{"compound": "TiN(001)/m-ZrO2(010)/TiN(001) stack with 5.5 extra O atoms per nm²", "system": "Zr atom (bonded to 8 O at 2.07 to 2.50 Å; 4.0 Å from the defect's centre; 3.1 Å into the monoclinic ZrO2(010) from the electrode's outer plane) at C on O's site (0.8 Å outside the electrode's outer plane) in a stack", "method": "PBEsol ΔSCF on r²SCAN geometries", "remark": "atoms' shifts narrowly missed their lab check; one small model of the interface; includes a wider rearrangement of the stack; atoms move off their sites; a final state screened by an electron from the metal, up to 1 eV under the poorly screened one; the oxide's binding energies are probably too high", "Zr 3d binding energy relative to gas-phase ZrF4 (solid referenced to the Fermi level, gas to the vacuum level) [eV]": -8.81}